Simulation summary

With CCSD(T)//ωB97X-D3(BJ), we obtain for dissociative electron ionisation of an isolated RhF(NH2) molecule giving neutral Rh(NH2), F⁺ and 2 outgoing electrons (remark: not checked against measurements; a ground state's spin is unsure) a 0 K thermochemical threshold energy of 21.60 eV. With CCSD(T)//ωB97X-D3(BJ), we obtain for the gas-phase dissociative electron attachment e⁻ + SeMe(vinyl) → SeMe⁻ + C2H3 (remark: not checked against measurements) a 0 K thermochemical threshold energy of 1.39 eV. Calculations on the gas-phase dissociative electron attachment e⁻ + RhCp(cod) → RhCp⁻ + cod (cod: 1,5-cyclooctadiene) with ωB97M-V//ωB97X-D3(BJ) (remark: not checked against measurements) yield a 0 K thermochemical threshold energy of 2.87 eV. Calculations on the loss of H⁻ from SnH2(OH)2 on gas-phase electron attachment to leave neutral SnH(OH)2 with B2GP-PLYP-D3(BJ)//ωB97X-D3(BJ) (remark: not checked against measurements) yield a 0 K thermochemical threshold energy of 2.49 eV.